When Y6BiSb2O6 (Fmmm) is calculated with r2SCAN, the mixing energy relative to Y2BiO2 and Y2SbO2 in the I4/mmm structure is -0.007 meV/atom.